lone ruthenium atom on a free-standing one-layer 1T-PtS2 membrane with two S vacancies, one in each face and as near each other as possible; HSE06+rVV10 on r²SCAN+rVV10 geometries (remark: the same calculation in r2SCAN+rVV10 missed its lab check; the empty opening is metastable; a lower state that displaces an atom of the sheet isn't counted); binding energy at the most stable site, relative to the free atom (positive = bound) 4.75 eV; ΔE at the most stable site, relative to an adatom on the defect-free sheet -2.09 eV
one Li atom on free-standing monolayer GaSe with one Se vacancy in the upper face; rev-vdW-DF2 on r²SCAN+rVV10 geometries (remark: the same calculation in r2SCAN+rVV10 missed its lab check; a site away from the opening is lower); binding energy at the most stable site, relative to the free atom (positive = bound) 2.09 eV; ΔE at the most stable site, relative to an adatom on the defect-free sheet -0.87 eV
one Ti atom on suspended single-layer h-BN with a double vacancy; RPBE on r²SCAN+rVV10 geometries (remark: the same calculation in r2SCAN+rVV10 missed its lab check); binding energy at the most stable site, relative to the free atom (positive = bound) 8.05 eV; transition-state energy for penetration relative to the free atom -7.37 eV; ΔE at the most stable site, relative to an adatom on the defect-free sheet -7.68 eV; energy relative to an adatom on the pristine sheet at the transition state for passing through -7.00 eV
isolated Si atom on a freestanding graphene monolayer with a single C vacancy defect; RPBE-D3(0) on r²SCAN+rVV10 geometries (remark: barely checked against measurements); binding energy at the most stable site (relative to the free atom, positive if bound) 7.97 eV
one Pt atom on a free-standing 1H-MoS2 sheet with an O impurity on one S site of the upper surface; RPBE on r²SCAN+rVV10 geometries (remark: the same calculation in r2SCAN+rVV10 missed its lab check); binding energy at the most stable site, relative to the free atom (positive = bound) 2.16 eV; transition-state energy for penetration relative to the free atom 3.23 eV; ΔE at the most stable site, relative to an adatom on the defect-free sheet -0.02 eV; energy relative to an adatom on the pristine sheet at the transition state for passing through 5.37 eV
Cu [#225], substitutional-interstitial Ta-O pair (Ta on the Cu site), 4.13 Å pair in a 108-site cell, 1 host atom common to both first shells, O–Cu coordination number 6; RPBE on rescaled r²SCAN geometries (remark: not checked against measurements); Eb (positive if bound) 0.073 eV
one Rh atom on free-standing monolayer 1H-MoSe2 with two Se vacancies, one in each face and as close as they can be; r²SCAN+rVV10 (remark: this method missed its lab check); binding energy at the most stable site, relative to the free atom (positive = bound) 4.60 eV; E_f at the lowest-energy site (μ_Rh = bulk Rh) 1.19 eV; ΔE at the most stable site, relative to an adatom on the defect-free sheet -1.90 eV
one Cs atom on free-standing monolayer 1H-MoS2 with two neighbouring empty S columns; rev-vdW-DF2 on r²SCAN+rVV10 geometries (remark: the same calculation in r2SCAN+rVV10 missed its lab check); binding energy at the most stable site, relative to the free atom (positive = bound) 3.17 eV; transition-state energy for penetration relative to the free atom 2.64 eV; ΔE at the most stable site, relative to an adatom on the defect-free sheet -1.32 eV; energy relative to an adatom on the pristine sheet at the transition state for passing through 4.48 eV
Ag adatom on a free-standing 1T-PtS2 monolayer containing a single top-layer S vacancy; HSE06+rVV10 on r²SCAN+rVV10 geometries (remark: the same calculation in r2SCAN+rVV10 missed its lab check); binding energy at the most stable site, relative to the free atom (positive = bound) 2.71 eV; transition-state energy for penetration relative to the free atom 0.55 eV; ΔE at the most stable site, relative to an adatom on the defect-free sheet -1.51 eV; energy relative to an adatom on the pristine sheet at the transition state for passing through 1.75 eV
Ir adatom on a free-standing 1H-WSe2 monolayer containing a single top-layer Se vacancy; rev-vdW-DF2 on r²SCAN+rVV10 geometries (remark: the same calculation in r2SCAN+rVV10 missed its lab check); binding energy at the most stable site, relative to the free atom (positive = bound) 6.07 eV; transition-state energy for penetration relative to the free atom -2.72 eV; ΔE at the most stable site, relative to an adatom on the defect-free sheet -3.24 eV; energy relative to an adatom on the pristine sheet at the transition state for passing through 0.11 eV
one platinum adatom on free-standing graphene bearing a Stone-Wales defect; r²SCAN+rVV10 (remark: this method missed its lab check); binding energy at the most stable site, relative to the free atom (positive = bound) 2.45 eV; transition-state energy for penetration relative to the free atom 1.63 eV; E_f at the lowest-energy site (μ_Pt = bulk Pt) 3.66 eV; saddle-point energy for Pt permeation through the sheet, relative to bulk Pt 7.74 eV; ΔE at the most stable site, relative to an adatom on the defect-free sheet -0.71 eV; energy relative to an adatom on the pristine sheet at the transition state for passing through 3.38 eV
CuAl2 [#140], substitutional-interstitial Ti-H pair (Ti on the Al site), θ phase structure, 96-site supercell, 1.87 Å apart, sharing 2 host neighbours, H beside 2 Al; r²SCAN (remark: not checked against measurements; the interaction reaches far, so further shells and periodic images may matter); Eb (positive if bound) 0.172 eV